Computed values

orthorhombic Ni₄SiY (Cmmm), (110)-oriented top face, current lying in the (110) plane and normal to [001], single-crystalline, specularity p = 0, a axis shorter than b
functional: r²SCAN + a Boltzmann size-effect model
remark: not checked against measurements; its bulk resistivity comes from a calculation that missed its lab check
resistivity at 295 K for a film thickness of 5 nm: 22.2 micro-ohm cm
resistivity at 295 K for a film thickness of 10 nm: 18.0 micro-ohm cm
resistivity at 295 K for a film thickness of 20 nm: 15.9 micro-ohm cm